Q: What does PBEsol give for Cd₅MgTe₆ (C222) (+4.5% shear, axes [010] and [001]) (remark: without LO-TO splitting)?
A: The highest zone-center phonon is 247 cm-1.

Q: What does PBEsol give for Zn₄PbS₂Se₃ (R3m) (keeping the HgZn₄S₂Se₃ lattice) (remark: without LO-TO splitting)?
A: The highest zone-center phonon is 363 cm-1.